Computed values

According to r2SCAN on HSE06 geometries, lithium incorporated on the aluminum sublattice next to titanium incorporated on the aluminum sublattice in AlN (charge -2, spin 1/2, about Cs symmetry, nucleus: Al with 4 N at 1.86 to 1.92 Å, 3.26 Å from the atom with the most spin, mean of 2 alike) has a ²⁷Al C<sub>Q</sub> of -3.74 MHz and a net spin within the atom's Voronoi cell of 0.007 electrons.
At the r2SCAN ΔSCF on r2SCAN+rVV10 geometries level, an O atom (in C12H14O3Y; bonded to O and C; one of 2 alike) of the adsorbed product of the step O-Y(MeCp)2* + O3 → O-Y(MeCp)(MeCpO3)* (earlier: Y(MeCp)3 binds at O-H and loses MeCp as MeCpH) on (101) face of alpha-cristobalite SiO<sub>2</sub> carrying 4.9 hydroxyls per square nanometre as single silanols (at a coverage of 0.61/nm²) (remark: its lab check passed, but had no case like this; the product may have lower forms; less sure, as electrons probably drifted into a level that the hole pulls down) shows a BE(O 1s) relative to E<sub>vac</sub> of the surface prior to adsorption (single-line experimental calibration) of 538.70 eV, a XPS chemical shift of O 1s from the substrate component of 0.73 eV and an O 1s core-level shift from the substrate line (final-state part only) of -0.70 eV.
According to r2SCAN, an O atom (bonded to 2 In and 1 Zn; 2.84 Å from the defect) at an O vacancy holding one H (charge -1; as H on metal; the missing O was bonded to 3 In and 2 Zn; nearest metals In at 1.8 Å, Zn at 2.1 Å, In at 2.3 Å, In at 2.8 Å and Zn at 2.9 Å) in indium zinc oxide (amorphous, 1 In per 2 Zn) (remark: not checked against measurements; a learned potential made the glass; it may ionize in a larger cell; metals trap two of the electrons, and in HSE06 such forms are almost never as stable as charge +1; without the cell's charged background, about 0.2 eV higher per unit of positive charge; with the core hole its sign may differ) has an initial-state O 1s core-level shift (CLS) from the mean O binding energy in the defect-free film of -0.01 eV and an O 1s binding energy shift in the initial-state approximation, relative to the same atom without the defect of 0.40 eV.
According to LAK on r2SCAN geometries, a Ga atom (bonded to 5 O; 3.79 Å from the defect) at an O vacancy (charge 0; the missing O was bonded to 2 Ga and 1 Zn; nearest metals Ga at 1.5 Å, Ga at 1.6 Å, Zn at 1.6 Å, Zn at 3.7 Å and Ga at 3.8 Å) in gallium zinc oxide (amorphous, 2 Ga per 1 Zn) (remark: such values missed their lab check; a learned potential made the glass) has a gallium-71 quadrupolar coupling C_Q of 14.0 MHz.
At the binary-encounter-Bethe (BEB) theory on G0W0 levels//ωB97X-D3(BJ) level, gaseous CF3C≡CH (name: 3,3,3-trifluoropropyne) (remark: this method missed its lab check) shows a σ<sub>max</sub> (total electron-impact ionization) of 8.65 Å².
According to r2SCAN, a Ga atom (bonded to 5 O; to 6 O without the defect; 2.17 Å from the defect) at an O vacancy (charge +2; the missing O was bonded to 3 Ga; nearest metals Ga at 1.7 Å, Ga at 2.1 Å, Ga at 2.2 Å, Ga at 2.5 Å and Ga at 3.3 Å) in indium gallium oxide (amorphous, 1 In per 5 Ga) (remark: such values missed their lab check; a learned potential made the glass) has a gallium-71 quadrupolar coupling C_Q of 23.9 MHz and a quadrupolar asymmetry parameter η<sub>Q</sub> of 0.18.
At the HSE06 level, Co on Hf's site in HfSiO4 (I41/amd) (charge +1, spin 3, about C1 symmetry, nucleus: O with 1 Si at 1.64 Å, 1 Co at 1.93 Å and 1 Hf at 2.28 Å, 1.93 Å from the atom with the most spin) (remark: a lower, rearranged state exists; the ground state is unsure) shows a smallest-magnitude principal value of the ¹⁷O hyperfine tensor of -12.8 MHz, a ¹⁷O principal hyperfine coupling constant (middle by magnitude) of -16.5 MHz, a principal component of A(¹⁷O) with the largest absolute value of -20.3 MHz and a core-polarization contribution to the ¹⁷O isotropic hyperfine coupling constant of 3.41 MHz.
According to HSE06, osmium incorporated on the zirconium sublattice in monoclinic O<sub>2</sub>Zr (charge +3, spin 1/2, about C1 symmetry, nucleus: O with 1 Os at 1.82 Å and 2 Zr at 2.30 to 2.32 Å, 1.82 Å from the atom with the most spin) has a smallest-magnitude principal value of the ¹⁷O hyperfine tensor of 5.97 MHz, a ¹⁷O principal hyperfine coupling constant (middle by magnitude) of 22.2 MHz, a principal component of A(¹⁷O) with the largest absolute value of -28.5 MHz and a core-polarization contribution to the ¹⁷O isotropic hyperfine coupling constant of 2.78 MHz.